First-principles data

amorphous SiO2 surface with an OH density of 4.1 nm⁻², reaction [C2H3O2]* + Mo(NtBu)2(NMe2)2 → NMe2* + [C2H3O2]Mo(NtBu)2(NMe2) (Mo(NtBu)2(NMe2)2 = bis(tert-butylimido)bis(dimethylamido)molybdenum) at a full inhibitor layer of acetic acid (bound by AcOH + OH* → C2H3O2* + H2O; 3.4 per nm²), less one molecule per cell,, 1.45 nm² supercell, gas pressure 10 Pa / transition-state theory on optB88-vdW//r2SCAN+rVV10 (remark: not checked against measurements; an unconfirmed saddle; one patch of a glass that a learned potential made; the separated products may be too high; the slab has a lower form; with estimated vibrations) / log10 of the net turnover frequency in s⁻¹ at 150 °C, neglecting competing reactions: -0.1 / log10 of the net turnover frequency in s⁻¹ at 250 °C, neglecting competing reactions: -0.8 / log10 of the net turnover frequency in s⁻¹ at 350 °C, neglecting competing reactions: -1.2
amorphous Si3N4 with 4.3 NH2 and 4.3 NH per nm², reaction C2H7ClNSi* + H* → C2H8ClNSi at a full inhibitor layer of dichlorodimethylsilane (bound by SiMe2Cl2 + H* → SiC2H6Cl* + HCl; 2.6 per nm²), 1.16 nm² cell / transition-state theory on r2SCAN+rVV10 (remark: this method missed its lab check on layers' densities and losses; its edge-sharing tetrahedra may be unusually reactive; one patch of a glass that a learned potential made; the adsorbed product is no minimum; the loss may only thin the layer; the products lie above the transition state; the slab has a lower form) / log10 of the net turnover frequency in s⁻¹ at 150 °C, neglecting competing reactions: -21.2 / log10 of the net turnover frequency in s⁻¹ at 250 °C, neglecting competing reactions: -13.5 / log10 of the net turnover frequency in s⁻¹ at 350 °C, neglecting competing reactions: -8.3 / log10 of the net turnover frequency in s⁻¹ at 450 °C, neglecting competing reactions: -4.6
bare Ru(0001), reaction [C8H10N]* + Ru(EtCp)2 → EtCp* + [C8H10N]Ru(EtCp)* (Ru(EtCp)2 = bis(ethylcyclopentadienyl)ruthenium) at a full inhibitor layer of N,N-dimethylaniline (bound by PhNMe2 → C8H10N* + ½ H2; 1.9 per nm²), 1.57 nm² cell, gas at 10 Pa / transition-state theory on r2SCAN+rVV10 (remark: not checked against measurements; a structure isn't fully relaxed; from a constrained structure, not a true saddle; the final products' energy is unknown; with estimated vibrations) / log10 of the net turnover frequency in s⁻¹ at 150 °C, neglecting competing reactions: -69.0 / log10 of the net turnover frequency in s⁻¹ at 250 °C, neglecting competing reactions: -56.1 / log10 of the net turnover frequency in s⁻¹ at 350 °C, neglecting competing reactions: -47.3